| Compound | Space group | System | Functional | Remark | Result |
|---|---|---|---|---|---|
| LaTaO4 | Cmc21, No. 36 | substitutional Co on the Ta site (Co_Ta), on 1 of 4 sublattice sites | PBEsol | - | substitution energy 8.80 eV |
| RbVCl6 | C2/m, No. 12 | (010) slab, 17.2 Å thick layer | PBEsol | - | ionization energy 7.13 eV |
| RbNbAsO5Cl | P4/nmm, No. 129 | neutral vacancy on the O sublattice (V_O) (1-fold site), cell size N_atoms = 36 | PBEsol | - | calculated widest gap near the Fermi level 2.966 eV; calculated gap between filled and empty levels 0.214 eV |
| Cs2AgNbSe4 | Fddd, No. 70 | substitutional Sn on the Nb site (Sn_Nb), on 1 of 4 sublattice sites | revM06 | doubtful: the run may have ended in a false, metastable or unconverged electronic or spin state | calculated widest gap near the Fermi level 2.956 eV; calculated gap between filled and empty levels 0.000 eV; largest spin moment on one atom 0.130 μB |
| Zr5In3 | Fmmm, No. 69 | (110) slab, 12.7 Å thick layer | r2SCAN+rVV10 | doubtful: it includes the strain energy of another functional's geometry | surface energy 1.63 J/m2 |
| KHgC2N2I | Cmcm, No. 63 | - | PBEsol | - | calculated widest gap near the Fermi level 2.360 eV; calculated gap between filled and empty levels 2.360 eV |
| AuCu2Sn3 | P-3m1, No. 164 | substitutional Al on the Sn site (Al_Sn) (site 2 of 3), on 1 of 18 sublattice sites | SG4 | doubtful: it includes the strain energy of another functional's geometry | substitution energy 0.05 eV |
| Ti2Nb3Ta2C7 | Cm, No. 8 | neutral antisite Ta on the Ti sublattice (Ta_Ti) (site 2 of 2), cell size N_atoms = 42 | vdW-DF-cx | - | density of states within about 0.4 eV of the Fermi level 0.336 states/eV per atom |
| Sr3Co2O4Cl2 | I4/mmm, No. 139 | - | r²SCAN | - | density of states within about 0.4 eV of the Fermi level 0.318 states/eV per atom; spin polarisation near the Fermi level -68.85 %; largest spin moment on one atom 2.230 μB |
| Sc3Ru3Ge2Si | P-62m, No. 189 | (10-10) slab, 12.0 Å thick layer | WC | - | calculated band gap 0.00 eV |
| Sc2VAlO6 | R3, No. 146 | - | TASK | - | largest spin moment on one atom 1.928 μB |
| Ca2Ag3In2 | C2/m, No. 12 | (100) slab, 15.3 Å thick layer | PBEsol | - | surface energy 0.75 J/m2 |